Computed values

crystal & symmetry & system & functional & remark & result \\
\hline
trigonal vanadium molybdenum nitride VMoN$_{2}$ & P-3m1 & (10-10)-oriented surface, film thickness 7.2 Å & PBE & - & mean density of states in a window of roughly ±0.2 eV centred on E$_{F}$ 0.638 states/eV per atom \\
D022-TiGa3 & I4/mmm & - & PBE & - & mean density of states in a window of roughly ±0.2 eV centred on E$_{F}$ 0.357 states/eV per atom; ⟨v$_{F}$⟩ 5.566 10⁵ m/s \\
rhombohedral CHfNTi & R3m & (11-20)-oriented surface, film thickness 4.7 Å & PBEsol & - & mean density of states in a window of roughly ±0.2 eV centred on E$_{F}$ 0.339 states/eV per atom \\
ZrPtSi2 & Pmn21 & (100) surface, 8.1 Å film & PBE & - & mean density of states in a window of roughly ±0.2 eV centred on E$_{F}$ 0.384 states/eV per atom \\
orthorhombic WMo intermetallic & Cmmm & (100)-oriented surface, film thickness 9.5 Å & PBEsol & - & mean density of states in a window of roughly ±0.2 eV centred on E$_{F}$ 1.028 states/eV per atom \\
WC-type MoN & P-6m2 & (11-20)-oriented surface, film thickness 4.3 Å & r2SCAN & - & mean density of states in a window of roughly ±0.2 eV centred on E$_{F}$ 0.757 states/eV per atom \\
tetragonal niobium telluride Nb$_{5}$Te$_{4}$ & I4/m & (001)-oriented surface, film thickness 5.4 Å & r2SCAN & - & mean density of states in a window of roughly ±0.2 eV centred on E$_{F}$ 0.705 states/eV per atom \\
orthorhombic gadolinium yttrium germanide GdYGe$_{2}$ & Amm2 & (010)-oriented surface, film thickness 4.3 Å & PBEsol & doubtful & mean density of states in a window of roughly ±0.2 eV centred on E$_{F}$ 0.836 states/eV per atom; near-E$_{F}$ spin polarization -16.99 % \\